First-principles data

Mg2SnZnO4 (I4mm, tetragonal), (110) facet, slab thickness = 8.7 Å; DFT-PBE; calculated smallest direct gap: 2.020 eV
AuGaTe2 (R3m, rhombohedral), (11-20) facet, slab thickness = 6.7 Å; DFT-PBEsol (remark: doubtful: the gap is so narrow that the bands may be crossed or inverted); calculated smallest direct gap: 0.199 eV
zinc-blende indium bismuthide, (110) facet, slab thickness = 9.7 Å; DFT-PBE; calculated smallest direct gap: 0.169 eV
MoSSe (P-3m1, trigonal); PBE0@PBE; calculated smallest direct gap: 2.199 eV